First-principles data

Ga6Se5S (Cm, No. 8), atomically thin sheet, 2-layer by HISS (remark: doubtful) -> electron affinity 3.6 eV
HfNH (F-43m), (110) surface, 10.4 Å film by DFT-LDA -> electron affinity 3.0 eV
Na3BrI2(110) slab (I4/mmm, No. 139), 15.7-Å-thick slab by WC -> electron affinity 2.4 eV
TaSiC2(010) slab (Cm, No. 8), 6.5-Å-thick slab by HSEsol (remark: doubtful) -> electron affinity 3.8 eV
InAlS3 (Cmc2_1, No. 36), atomically thin sheet, 1L by r²SCAN+D3(BJ) -> electron affinity 4.4 eV
NiGeO3(0001) slab (R-3, No. 148), 9.1-Å-thick slab by r²SCAN+rVV10 -> electron affinity 3.5 eV
CaGeO3(001) slab (C2/c, No. 15), 8.0-Å-thick slab by DFT-LDA -> electron affinity 3.9 eV
Li2CaBr4 (C2/m), (110) surface, 4.0 Å film by r²SCAN+D3(BJ) -> electron affinity 2.3 eV
BaPdS2(110) slab (Cmcm, No. 63), 11.3-Å-thick slab by DFT-LDA -> electron affinity 3.1 eV
InAl3N4 (R3m), (11-20) surface, 8.0 Å film by HSE06 hybrid DFT -> electron affinity 3.4 eV
Ba2UCuO6(100) slab (I4/m, No. 87), 5.7-Å-thick slab by HSE06 hybrid DFT -> electron affinity 2.7 eV
SrAu2SnS4(010) slab (I222, No. 23), 11.4-Å-thick slab by r2SCAN meta-GGA -> electron affinity 3.9 eV